| formula | space group | theory | remark | ΔE_mix vs. I4̄2m Ag₂HgSiS₄ and I4̄2m Cu₂HgSiS₄ [meV/atom] |
|---|---|---|---|---|
| CuAgHgSiS₄ | #82 | SCAN | doubtful: it includes the strain energy of another functional's geometry | 1.671 |